r²SCAN gives silver at the (10-12)[1-210] symmetric tilt grain boundary in hcp ruthenium (substituting on the most compressed Ru site, one solute atom per 0.69 nm²) (remark: this method missed its lab check) a segregation energy from a substitutional site in bulk Ru (negative if bound) of 0.00 eV.